Within transition-state theory on HSE06-D3(BJ)//r²SCAN+rVV10, H2 adsorbed on amorphous SiO$_{2}$ (4.1 OH/nm²) after the reaction O-H* + Ru(PhEt)(Et-chd) → O-Ru(PhEt)(Et-chd·H)* (1.45 nm² slab cell, gas phase at 10 Pa) (remark: not checked against measurements; one patch of a glass that a learned potential made; the precursor's own reaction is doubtful; the slab has a lower form) is found to have a log10 of the equilibrium fractional coverage by the intact molecule at 250 °C, ignoring reactions of -7.9. Within r²SCAN+rVV10, CH3F adsorbed on amorphous HfO2 with 6.7 OH per nm² (coverage 0.84 per nm², intact) (remark: one small patch, and a learned potential made the glass) is found to have a shortest bond from adsorbate F to surface Hf of 2.42 angstrom, a largest Δd(C-F) on adsorption of 0.031 angstrom and a largest Δd(C-H) on adsorption of -0.003 angstrom. fcc Ir(111) with an ordered adlayer of one O atom per primitive surface cell (primitive surface cell) was studied in r2SCAN (remark: not checked against measurements; the layer's order was imposed; the layer has no moiré or disorder to scatter from), where its proportion of electrons scattered into another band on reflection equals 0.36. Within harmonic transition-state theory on RPBE//rev-vdW-DF2, Mo(CO)$_{2}$* dissociation into Mo(CO)* and CO* on N-precovered Mo(321) (10.8 N/nm²) (periodic surface cell of 1.11 square nanometres) (remark: the surface itself rearranges; the layer rearranges into a lower form than its reference; the layer has a lower arrangement that the search missed; the layer rearranges into a higher form than its reference, and a lower one may exist; the search may have missed a lower arrangement of the layer; only an estimate, as no saddle converged) is found to have a log10 of the site-normalized backward rate constant in s⁻¹ at unit coverages, 300 °C of 1.1.